DFT results

rev-vdW-DF2 predicts that the reaction Co(Me-amd)2* → Co(Me-amd)* + Me-amd* on Co/Si-terminated CoSi(100) precovered with 2.6 N(CH3)2 per nm² (1.56 nm² cell, Me-amd: N,N'-dimethylacetamidinate) (remark: a lower path may have been missed; DFT didn't follow the whole path) has a Co-N distance in the transition state (breaking bond) of 1.98 Å, a magnitude of the transition state's imaginary frequency (rigid slab) of 100 cm-1, a net Bader charge on the adsorbate in the transition state of -0.58 e and a zero-point correction to the forward barrier of -0.08 eV. rev-vdW-DF2 predicts that the reaction Co(tmeda)(C2H4)* → Co(C2H4)* + tmeda* on Co(0001) (tmeda: tetramethylethylenediamine) (remark: the barrier may be too low, as DFT didn't follow the whole path) has a Co-N distance in the transition state (breaking bond) of 3.00 Å, a magnitude of the transition state's imaginary frequency (rigid slab) of 53 cm-1, a net Bader charge on the adsorbate in the transition state of -0.30 e and a zero-point correction to the forward barrier of -0.10 eV.